Calculated properties

Compound	Symmetry	Case	Functional	Remark	Result	observed
Sr3CaSe4	Cmmm	-2.4% biaxial strain in the (001) plane, other dimensions held	DFT (PBE)	-	lowest optical phonon at the zone centre (negative if imaginary) 65.53 cm⁻¹	-
hexagonal Pt2Pd	P63/mmc, No. 194	-	PET-OMat-S (machine-learned potential)	-	volume 16 Å³ per atom	-
trigonal TiAlO3	P3m1, No. 156	under 4.5 GPa pressure	DFT (PBEsol)	-	calculated band gap 0.0 eV	-
α-Ge3N4	-	+1% biaxial strain parallel to (0001)	WC	-	calculated band gap 2.3 eV	-
monoclinic SiCO4	P2, No. 3	-3.6% biaxial strain parallel to (010)	DFT (PBEsol)	-	mean electron mass 0.59 electron masses	-
tetragonal Nb2LaKO6	P4/mmm, No. 123	+1% biaxial strain parallel to (100)	DFT (PBE)	-	lattice constant c 8.122 Å; density 5.652 g/cm³; mean distance to the nearest neighbour 2.192 Å; shortest distance from O to its first shell of neighbours 2.021 Å; longest distance from O to its first shell of neighbours 2.063 Å; strain normal to the (100) plane -0.603 %	-
SnO2	P42/nmc	-	HSE06@PBE	-	calculated band gap 2.1 eV	SnO2 (phase not stated): band gap = 3.6 eV (macroscopic bulk)
cubic perovskite TiPbO3	-	initial space group: Pm-3m	DFT (PBEsol)	without LO-TO splitting	top optical phonon 487 cm⁻¹	TiPbO3 (tetragonal, P4mm): highest zone-centre phonon = 794 cm⁻¹ (single crystal, A1(LO3) mode, Raman)